Simulation summary

Within rev-vdW-DF2, Nb2Re2S5Te3 [P3m1] (-1% biaxial strain in the (0001) plane) is found to have an electronic density of states near the Fermi level (within about 0.4 eV) of 0.703 states/eV per atom, a strain energy per atom of 1.535 meV per atom and a mean in-plane stress σ_∥ (positive = tensile) of -1.377 GPa.
IrZrAs [P4̄3m] was studied in r2SCAN+SOC, where its electronic density of states near the Fermi level (within about 0.4 eV) equals 0.487 states/eV per atom.
Within r2SCAN+rVV10, Ag₂CoSc₃ [Cmmm] ((001) in-plane biaxial strain of -1.2%) is found to have an electronic density of states near the Fermi level (within about 0.4 eV) of 0.706 states/eV per atom, a strain energy per atom of 2.171 meV per atom and a mean in-plane stress σ_∥ (positive = tensile) of -1.321 GPa.
Within r2SCAN, CoHfSi [Pnma] ((010) in-plane biaxial strain of -2%) is found to have an electronic density of states near the Fermi level (within about 0.4 eV) of 0.657 states/eV per atom, a strain energy per atom of 12.89 meV per atom and a mean in-plane stress σ_∥ (positive = tensile) of -7.299 GPa.
Ag₂Mg₂SrBa [Cmcm] was studied in MVS, where its electronic density of states near the Fermi level (within about 0.4 eV) equals 0.645 states/eV per atom.
Within PBEsol, TaCa₂O₃ [C2/m] (remark: doubtful: it relaxed to a cell whose proportions differ from the given one's by over 8%) is found to have an electronic density of states near the Fermi level (within about 0.4 eV) of 0.356 states/eV per atom.
Within PBEsol, CrInO₂ [C2/m] ((010) in-plane biaxial strain of +0.75%) is found to have an electronic density of states near the Fermi level (within about 0.4 eV) of 0.342 states/eV per atom, a maximum site-projected spin moment of 2.649 μ_B, a strain energy per atom of 1.171 meV per atom and a mean in-plane stress σ_∥ (positive = tensile) of 2.049 GPa.
Within rVV10, SnReTeS₂Se [Cm] is found to have an electronic density of states near the Fermi level (within about 0.4 eV) of 0.406 states/eV per atom.
Nb2SeS [Cm] (+2% biaxial strain in the (001) plane) was studied in r2SCAN, where its electronic density of states near the Fermi level (within about 0.4 eV) equals 0.642 states/eV per atom, its strain energy per atom equals 12.77 meV per atom and its mean in-plane stress σ_∥ (positive = tensile) equals 6.165 GPa.
Within LDA, SnMn₁₆Ge [C2/m] (+3.6% [010] uniaxial strain) (remark: doubtful: the average over energy may be far from the value at the Fermi level itself, and can even change the other way) is found to have an electronic density of states near the Fermi level (within about 0.4 eV) of 1.256 states/eV per atom.
Within PBEsol, FeRuGa [Amm2] is found to have an electronic density of states near the Fermi level (within about 0.4 eV) of 0.913 states/eV per atom, a spin polarization near the Fermi level of 8.55 % and a maximum site-projected spin moment of 2.311 μ_B.
Within vdW-DF2, Ir₃Mn [Cmcm] is found to have an electronic density of states near the Fermi level (within about 0.4 eV) of 1.006 states/eV per atom and a maximum site-projected spin moment of 1.764 μ_B.
Chevrel-phase NpMo6Se8 [R-3] was studied in r2SCAN, where its electronic density of states near the Fermi level (within about 0.4 eV) equals 0.444 states/eV per atom, its spin polarization near the Fermi level equals 39.48 % and its maximum site-projected spin moment equals 3.426 μ_B.
Within PBEsol, Pd₃Te₈ [R3̄] (+1.6% [0001] uniaxial strain) is found to have an electronic density of states near the Fermi level (within about 0.4 eV) of 0.505 states/eV per atom, a strain energy per atom of 1.820 meV per atom and an applied uniaxial stress (σ > 0 for tension) of 1.346 GPa.
Within r2SCAN+D3(BJ), Sn₅S₆Te₄ [P3m1] ((0001) in-plane biaxial strain of +1.6%) is found to have an electronic density of states near the Fermi level (within about 0.4 eV) of 0.204 states/eV per atom and a mean in-plane stress σ_∥ (positive = tensile) of 1.603 GPa.
Y₆Si₂PTe₃ [C2/m] ((001) in-plane biaxial strain of +1%) was studied in PBEsol, where its electronic density of states near the Fermi level (within about 0.4 eV) equals 0.252 states/eV per atom, its strain energy per atom equals 1.964 meV per atom and its mean in-plane stress σ_∥ (positive = tensile) equals 1.226 GPa.